Calculated properties

When TaAl3 in I4/mmm (D022 structure, in shear on (110) along [1-10], other stresses relaxed) is calculated with DFT (r2SCAN) (remark: past the first instability in r2SCAN), the shortest Ta-Al distance (among the unstrained crystal's neighbours, at the highest stress) is 2.7 Å, the longest Ta-Al distance (among the unstrained crystal's neighbours, at the highest stress) is 3.02 Å, the shortest Al-Al distance (among the unstrained crystal's neighbours, at the highest stress) is 2.7 Å and the longest Al-Al distance (among the unstrained crystal's neighbours, at the highest stress) is 3.00 Å. We ran r2SCAN ΔSCF on r2SCAN+rVV10 geometries on a surface Cu atom (bonded to 2 O, and to Cl of the adsorbate; 0.5 Å below the adsorbate-free surface's top heavy atom) beside reacted Si2Cl6 (split into Cl4Si2 (on Cu and O) and 2 × Cl (on Cu)) on bare Cu2O(111) (coverage 0.81 per nm²) (remark: its lab check passed, but had no case like this; another termination may be more stable; the surface is metastable, as it has a lower form; other products may be lower; less sure, as electrons probably drifted into a level that the hole pulls down; less sure for a transition metal in a compound) and found that its core-level Cu 2p3/2 binding-energy shift (relative to the substrate's own line) is -0.49 eV and its final-state (screening) part of the Cu 2p3/2 shift (relative to the substrate's own line) is 0.08 eV. We ran r2SCAN on r2SCAN+rVV10 geometries on a Cl atom (bonded to 2 Zn of the surface) of the adsorbed product of the step SiCl3* → SiCl2* + Cl* (earlier: Si2Cl6 dissociates at its bond to SiCl3; SiCl3 = trichlorosilyl) on ZnO(10-10) (wurtzite, clean surface) (coverage 0.75 × 10¹⁴ cm⁻²) (remark: the product may have lower forms) and found that its Bader charge of Cl (ground state) is -0.60 e, its Bader charge of Cl (with the core hole, counting its charge) is 0.07 e and its adsorbate's gain of Bader electrons with the core hole (which overstates the charge transfer) is 0.28. When a Si atom (bonded to 4 O at 1.57 to 2.04 Å; 4.3 Å from the defect's centre; 2.5 Å into the amorphous SiO2 from the interface at the Ga face (0001) of GaN) at an O vacancy with added H (charge +3; 1.6 Å into the amorphous SiO2 from the interface at the Ga face (0001) of GaN) in a stack of SiO2 on polar-face GaN is calculated with PBEsol ΔSCF on HSE06 geometries (remark: atoms' shifts narrowly missed their lab check; one small model of the interface; atoms move off their sites; the passivant doesn't stay bonded at the defect; a final state kept from drawing electrons into an empty level; the frozen core made Si's shifts 12% too large in test molecules), the core-level Si 2p binding-energy shift (relative to the same atom without the defect) is 2.34 eV, the initial-state part of the Si 2p shift (relative to the same atom without the defect) is 2.39 eV and the final-state (screening) part of the Si 2p shift (relative to the same atom without the defect) is -0.05 eV. We ran ωB97M-V/C-PCM//B3LYP-D4 on the aqueous-phase H2O2 oxidation of the Si(SiH3)(OH)2-SiH3 cluster model of Si at its Si-Si bond (multistep oxidation in 1 M etchant with 2 extra explicit solvent waters) (remark: this method missed its lab check) and found that its Gibbs energy of the reactant complex relative to the separated reactants (25 °C) is 18.0 kJ/mol, its Gibbs energy of the first intermediate relative to the separated reactants (adduct, 25 °C) is 90.8 kJ/mol, its Gibbs energy of the second intermediate relative to the separated reactants (adduct, 25 °C) is 41.8 kJ/mol, its Gibbs energy of the third transition state relative to the separated reactants (Si-O forms, Si-Si breaks, O-O breaks and H transfer, 25 °C) is 82.8 kJ/mol and its Gibbs energy of the product complex relative to the separated reactants (25 °C) is -539.4 kJ/mol. When an O atom (neighbours Ga at 1.86 Å (which has 4 O), Zn at 1.95 Å (4 O), Zn at 1.97 Å (4 O), Zn at 2.00 Å (4 O)) in amorphous indium gallium zinc oxide with an atomic ratio of In:Ga:Zn = 1:1:2 (pristine, quenched model 7) is calculated with r2SCAN ΔSCF (remark: not checked against measurements; a learned potential made the glass), the core-level O 1s binding-energy shift (relative to its element's mean in the defect-free film) is 0.38 eV. When a Pd-on-Bi substitution (PdBi) in BiSbTe3 in P2/m (alloy with ordered site occupancies, growth conditions best suited to forming the defect, μ_Pd − μ_Pd(elemental) = -0.87 eV, μ_Bi − μ_Bi(elemental) = -0.54 eV) is calculated with r2SCAN+rVV10 with HSE06 band edges (remark: an unsure finite-size correction; not checked against measurements), the formation energy with Fermi level at valence band top (charge 0) is 1.30 eV, the formation energy with Fermi level at valence band top (charge -1) is 1.39 eV, the formation energy with Fermi level at valence band top (charge -2) is 1.87 eV, the formation energy with Fermi level at valence band top (charge -3) is 2.21 eV and the formation energy with Fermi level in mid gap is 1.09 eV. When a surface O atom (bonded to H and Hf, and to Al of the adsorbate; 0.2 Å below the adsorbate-free surface's top heavy atom) beside the adsorbed product of the step O-H* + AlMe2(OiPr) → O-AlMe(OiPr)* + CH4 on hydroxyl-terminated monoclinic HfO2 (-111) (terminal OH: 2.3 nm⁻², bridging OH: 2.3 nm⁻², H2O: 2.3 nm⁻²) (coverage 0.76 × 10¹⁴ cm⁻²) is calculated with PBEsol ΔSCF on r2SCAN+rVV10 geometries (remark: its lab check passed, but had no case like this; the product may have lower forms), the core-level O 1s binding energy (from the vacuum level of the adsorbate-free surface, calibrated to one measured line) is 537.28 eV and the core-level O 1s binding-energy shift (relative to the substrate's own line) is 2.39 eV. When a shorted FeCAP made of (001)-oriented Pca21 Hf0.5Zr0.5O2 and (111)-oriented, nitrogen-terminated TiN electrodes (ordered alloy slab spanning 8 cation planes, NaCl-structure TiN constrained to the film's in-plane lattice, one domain, abrupt interfaces, 1/2 extra hydrogen per outermost cation at the top interface, P referenced to cubic fluorite and pointing away from that interface) is calculated with LDA on r2SCAN+rVV10 geometries (remark: not checked against measurements; an electrode reconstructed), the out-of-plane electric field in the film (negative if it opposes the polarization) is 12.5 MV/cm. We ran DFT (r2SCAN) on a Be-on-C substitution (BeC) in 4H-silicon carbide (4H polytype, charge +4, on the C site with 4 Si at 1.89 Å, atom: C with 1 Be at 1.83 Å and 4 Si at 1.86 to 2.00 Å, 1.8 Å from the defect) and found that its Bader charge of C (ground state) is -2.92 e and its change in the Bader charge of C (from the perfect crystal) is -0.19 e. When the reaction Ti(N(CH3)2)2Cl2* → Ti(N(CH3)2)Cl2* + N(CH3)2* on Al-terminated Al3Ti(110) precovered with 17.1 H per nm² (in-plane cell area 1.4 nm²) is calculated with harmonic transition-state theory on optB88-vdW//rev-vdW-DF2 (remark: the same calculation in rev-vdW-DF2 missed its lab check on clean surfaces' barriers; the layer rearranges into a higher form than its reference, and a lower one may exist; the search may have missed a lower arrangement of the layer; may be too fast, as any rise to the separated fragments isn't counted), the log10 of the forward rate constant in s⁻¹ (200 °C) is 7.9, the log10 of the forward rate constant in s⁻¹ (300 °C) is 8.8, the log10 of the forward rate constant in s⁻¹ (400 °C) is 9.5 and the log10 of the reaction probability per collision from the gas (300 °C, if the layer doesn't block it) is 0.0. When SiBr3I(ads) on Mo5Si3(110) with Si termination is calculated with detailed balance with unit sticking on rev-vdW-DF2 (remark: this method missed its lab check on binding energies), the log10 of the desorption rate constant in s⁻¹ (200 °C) is 9.3, the log10 of the desorption rate constant in s⁻¹ (300 °C) is 10.6 and the log10 of the desorption rate constant in s⁻¹ (400 °C) is 11.5. When interstitial Ar (Ar_{i}) diffusion in dinickel silicide in Pnma (Ar at rest in a Si site, the Si pushed out, direction of fastest permeation [010], 1 bar Ar, dilute limit assumed, no compound formed) is calculated with r2SCAN+rVV10 + harmonic transition-state theory on rescaled r2SCAN geometries and vibrations (remark: not checked against measurements; the whole cell distorts with the interstitial, so it may depend much on the cell's size; the small cell strains the interstitial, raising its energy; the small cell strains the saddle, raising its energy; one hop wasn't confirmed by a DFT saddle, so a barrier may be higher; a lower path may have been missed; reaching this path from the most stable site may cost more), the log10 of the permeability in atoms/(m s) (100 °C) is -147.2, the log10 of the permeability in atoms/(m s) (400 °C) is -74.9 and the log10 of the permeability in atoms/(m s) (800 °C) is -41.4. We ran PBE0-D3(BJ)/SMD//B3LYP-D4 on the aqueous reaction CH3C(O)OOH + SiH2(OH)2 → CH3COOH + SiH(OH)3 (undissociated molecules at 1 mol/L in pure water, no explicit solvent) (remark: checked against only a few measurements) and found that its Gibbs energy of reaction at 25 °C is -443.6 kJ/mol. When a Ga dangling bond back-bonded to three As atoms near the Al2O3/In0.5Ga0.5As(110) interface (1.2 Å into the In0.5Ga0.5As from interface 1, the upper (110) face of In0.5Ga0.5As against Al2O3, total charge 0, reaction: Ga• + NH3 → Ga-NH2 + H) is calculated with RPBE + transition-state theory with a kT/h prefactor (remark: one path at one site in one model; the released atom ends up bonded, not free; not checked against measurements), the log10 of the zero-point-corrected forward rate per second (at 125 °C) is 2.5 and the log10 of the zero-point-corrected forward rate per second (at 400 °C) is 7.0. When an O atom (bonded to 2 In and 1 Ga; 3.64 Å from the defect) at interstitial H (charge +1; as a hydroxyl; nearest metals In at 2.4 Å, In at 2.6 Å, Ga at 2.8 Å, In at 2.8 Å and In at 3.0 Å) in a-InGaO (In:Ga = 3:1) is calculated with HSE06 on r2SCAN geometries (remark: such values missed their lab check; a learned potential made the glass; includes a lasting rearrangement of the glass), the quadrupole coupling C_Q of ¹⁷O is 5.43 MHz. We ran optB88-vdW//rev-vdW-DF2 on the reaction MoCp(CO)2* → Mo(CO)2* + (Cp)* on Mo(110) precovered with 11.4 O per nm² (in-plane cell area 1.75 nm²) (remark: the same calculation in rev-vdW-DF2 missed its lab check on clean surfaces' barriers; the layer has a lower arrangement that the search missed; the barrier may be far too high, as the path may not begin at the reactant's lowest pose; the surface itself rearranges; the layer rearranges into a higher form than its reference, and a lower one may exist; the saddle is mainly another motion than the bond's breaking; the clean surface's cell may differ in width) and found that its energy of the transition state less that on the clean surface, both relative to the gas is 2.76 eV. We ran r2SCAN + harmonic transition-state theory on interstitial S (S_{i}) diffusion in rhodium silicide in Pnma (sulfur substitutes for and ejects a lattice silicon atom during migration, along [010], where diffusion is fastest, exposed to H2S and H2 at 1 bar each, hypothetical dilute solid solution with no compound formed) (remark: not checked against measurements) and found that its log10 of the permeability in atoms/(m s) (100 °C) is -50.4, its log10 of the permeability in atoms/(m s) (400 °C) is -19.2 and its log10 of the permeability in atoms/(m s) (800 °C) is -4.5. When the elementary step AlCl3* → AlCl2* + Cl* at the Al/Ru-terminated (110) surface of RuAl is calculated with rev-vdW-DF2 (remark: it probably has a faster way to split), the Al-Cl distance in the transition state (breaking bond) is 2.43 Å, the magnitude of the transition state's imaginary frequency (rigid slab) is 52 cm-1, the net Bader charge on the adsorbate in the transition state is -0.21 e and the zero-point correction to the forward barrier is -0.02 eV. When AlAs:Se (F-43m, N_Se = 3.4×10²⁰ cm⁻³, 1.56% of As sites) (neutral dopants on a regular lattice, r2SCAN cell of the dopant-free crystal, SOC off) is calculated with TASK on r2SCAN geometries (remark: the same calculation in HSE06 missed its lab check), the Fermi level above the valence band edge is 2.651 eV, the optical effective mass of the electrons is 0.359 m_e and the unscreened plasma energy is 1.14 eV. When a Ga atom (bonded to 4 O; 3.85 Å from the defect) at an O vacancy (charge +2; the missing O was bonded to 2 In, 1 Ga and 1 Zn; nearest metals Zn at 2.0 Å, Ga at 2.5 Å, In at 2.6 Å, In at 2.7 Å and Ga at 2.8 Å) in amorphous In-Ga-Zn oxide (In:Ga:Zn = 2:1:2) is calculated with LAK on r2SCAN geometries (remark: such values missed their lab check; a learned potential made the glass), the quadrupole coupling C_Q of ⁷¹Ga is 18.9 MHz. We ran r2SCAN+rVV10 on a polar o-phase (Pca21) Hf0.5Zr0.5O2 (101) film with 8 layers of metal ions and vacuum on both sides (polar axis along c, alternating Hf and Zr planes, 3 HCl adsorbed per 37 Å² surface cell on each side) (remark: not checked against measurements; it may have no barrier to the lower form; only metastable) and found that its effective coordination number in cation layer 1 (counted from the polarization's positive face) is 6.3, its effective coordination number in cation layer 2 (counted from the polarization's positive face) is 6.5, its effective coordination number in cation layer 3 (counted from the polarization's positive face) is 6.3, its effective coordination number in cation layer 4 (counted from the polarization's positive face) is 6.5, its effective coordination number in cation layer 5 (counted from the polarization's positive face) is 6.6 and its effective coordination number in cation layer 6 (counted from the polarization's positive face) is 6.3. When interstitial Sn (Sn_{i}) diffusion in quartz-type germanium dioxide (path: the lowest for long-range travel along one line, charge +4) is calculated with DFT (r2SCAN) (remark: depends on the cell's size; a rival form or path lies close; not checked against measurements), the lowest principal value of the saddle's elastic dipole less the ground state's orientation average (positive if it expands the crystal) is -4.5 eV, the middle principal value of the saddle's elastic dipole less the ground state's orientation average (positive if it expands the crystal) is 2.8 eV and the highest principal value of the saddle's elastic dipole less the ground state's orientation average (positive if it expands the crystal) is 4.9 eV. We ran ωB97M-V/C-PCM//B3LYP-D4 on the aqueous cleavage of the Ti-N bond of Ti(OH)3-NHTi(OH)3 (a cluster model of the oxidised surface of a nitride of Ti) by HF (3 further explicit waters, etchant at 1 mol/L, a path on which the metal first binds the new group) (remark: this method missed its lab check; the change with temperature is unreliable; rough, as its top isn't a saddle; the metal has fewer neighbors than in many solids, so may react far more easily than its film; the metal may hold too few waters; ωB97M-V's barriers on metals are below measured ones; forms with a further bridge, which can be much lower, were left out) and found that its log10 of the Eyring rate per bond in s⁻¹ (80 °C, 1 mol/L of etchant) is 9.5.